Computed values

## orthorhombic ordered YSi1.5Ge0.5 (space group C222_1, No. 20)
DFT (r2SCAN) results
density of electronic states g(E) within roughly 0.4 eV on either side of the Fermi level: 0.358 states/eV per atom
max. Γ phonon freq. (computed cell): 422.9 cm^-1
formation energy referenced to the I41/amd phases of YSi2 and YGe2: 15.29 meV per atom

## Zr3Nb2WN6 (space group P3m1)
AM05 results
density of electronic states g(E) within roughly 0.4 eV on either side of the Fermi level: 0.353 states/eV per atom

## tetragonal TaRhPtMn (space group I-4m2, No. 119)
DFT (r2SCAN) results
density of electronic states g(E) within roughly 0.4 eV on either side of the Fermi level: 0.570 states/eV per atom
max. Γ phonon freq. (computed cell): 224.8 cm^-1
largest single-site spin moment (m_max): 3.937 Bohr magnetons

## cubic ordered Mo0.75W0.25 (space group Pm-3n, No. 223)
r²SCAN+SOC results
density of electronic states g(E) within roughly 0.4 eV on either side of the Fermi level: 0.536 states/eV per atom

## cubic MgInGa4S8 (space group F-43m, No. 216)
DFT (r2SCAN) results
density of electronic states g(E) within roughly 0.4 eV on either side of the Fermi level: 0.181 states/eV per atom

## monoclinic ordered HfS1.25Te0.75 (space group Pm, No. 6), uniaxial strain ∥ [100]: +1.6%
r²SCAN+D3(BJ) results
density of electronic states g(E) within roughly 0.4 eV on either side of the Fermi level: 0.121 states/eV per atom
energy relative to the unstrained structure: 2.171 meV per atom
uniaxial stress (+ tensile, − compressive): 1.691 GPa

## TiMo5Al2C4 (space group P3m1), on the lattice of TiNb5Al2C4
hybrid DFT (HSE06) results
density of electronic states g(E) within roughly 0.4 eV on either side of the Fermi level: 0.560 states/eV per atom

## trigonal TiMoGeC3 (space group P3m1, No. 156), lattice fixed to that of TiMoSiC3
hybrid DFT (HSE06) results
density of electronic states g(E) within roughly 0.4 eV on either side of the Fermi level: 0.105 states/eV per atom

## LaPdInGa2 (space group F222)
r²SCAN+D3(BJ) results
density of electronic states g(E) within roughly 0.4 eV on either side of the Fermi level: 0.435 states/eV per atom

## SrCu2O3 (space group Pmmn), -1.5% uniaxial strain along [001]
HSE12s results
density of electronic states g(E) within roughly 0.4 eV on either side of the Fermi level: 0.240 states/eV per atom
energy relative to the unstrained structure: 1.053 meV per atom
uniaxial stress (+ tensile, − compressive): -1.680 GPa

## tetragonal Ba3AlO5 (space group I4/mcm, No. 140)
DFT (r2SCAN) results
density of electronic states g(E) within roughly 0.4 eV on either side of the Fermi level: 0.782 states/eV per atom

## orthorhombic ordered Ta0.5Nb0.5B2 (space group Pmma, No. 51), (2,2) superlattice
r²SCAN+rVV10 results
density of electronic states g(E) within roughly 0.4 eV on either side of the Fermi level: 0.307 states/eV per atom

## monoclinic Nb8Ni3Ru (space group C2/m, No. 12), ε_biax = -3% in the (001) plane
hybrid DFT (HSE06) results
density of electronic states g(E) within roughly 0.4 eV on either side of the Fermi level: 0.740 states/eV per atom
energy relative to the unstrained structure: 24.96 meV per atom
average in-plane stress (σxx + σyy)/2 (tensile > 0): -8.406 GPa

## monoclinic Sr2ZnCd3Ge2Si2 (space group C2, No. 5)
DFT (r2SCAN) results
density of electronic states g(E) within roughly 0.4 eV on either side of the Fermi level: 0.231 states/eV per atom
max. Γ phonon freq. (computed cell): 336.4 cm^-1

## Zr2Pd2LiAg (space group Amm2)
DFT (PBEsol) results
density of electronic states g(E) within roughly 0.4 eV on either side of the Fermi level: 0.567 states/eV per atom
max. Γ phonon freq. (computed cell): 454.6 cm^-1

## monoclinic MgWSe4 (space group P2/c, No. 13)
DFT (LDA) results
density of electronic states g(E) within roughly 0.4 eV on either side of the Fermi level: 0.327 states/eV per atom

## orthorhombic Au3Cu5 (space group Cmmm, No. 65)
SCAN results
density of electronic states g(E) within roughly 0.4 eV on either side of the Fermi level: 0.276 states/eV per atom

## orthorhombic BaCa3ZnAg (space group Imm2, No. 44)
r²SCAN+SOC results
density of electronic states g(E) within roughly 0.4 eV on either side of the Fermi level: 0.836 states/eV per atom

## monoclinic Re3S4SeTe (space group Cm, No. 8)
SCAN results
density of electronic states g(E) within roughly 0.4 eV on either side of the Fermi level: 0.373 states/eV per atom

## orthorhombic BaCuGe3 (space group Fmm2, No. 42)
DFT (PBEsol) results
density of electronic states g(E) within roughly 0.4 eV on either side of the Fermi level: 0.246 states/eV per atom

## orthorhombic Ti2MnFePt4 (space group Cmmm, No. 65)
BEEF-vdW results
density of electronic states g(E) within roughly 0.4 eV on either side of the Fermi level: 0.745 states/eV per atom
spin polarisation near the Fermi level: -43.85 %
largest single-site spin moment (m_max): 3.400 Bohr magnetons
formation energy referenced to the I4/mmm phases of TiFePt2 and TiMnPt2: 2.663 meV per atom

## orthorhombic Sr2YScPt4Zn2 (space group C222, No. 21)
MS0 results
density of electronic states g(E) within roughly 0.4 eV on either side of the Fermi level: 0.518 states/eV per atom
formation energy referenced to the I-4m2 phases of SrScPt2Zn and SrYPt2Zn: 2.855 meV per atom

## Ga4Al2N4SbP (space group Cm)
hybrid DFT (HSE06) results
density of electronic states g(E) within roughly 0.4 eV on either side of the Fermi level: 0.044 states/eV per atom
max. Γ phonon freq. (computed cell): 667.4 cm^-1

## trigonal Ru3Ti2Al (space group P-3m1, No. 164)
DFT (r2SCAN) results
density of electronic states g(E) within roughly 0.4 eV on either side of the Fermi level: 0.509 states/eV per atom
shear modulus (VRH average): 110.3 GPa
Hill-averaged Young's modulus: 285.3 GPa
max. Γ phonon freq. (computed cell): 349.3 cm^-1
formation energy referenced to the Pm-3m phases of RuAl and RuTi: -63.51 meV per atom
Poisson's ratio νH in the Hill approximation: 0.293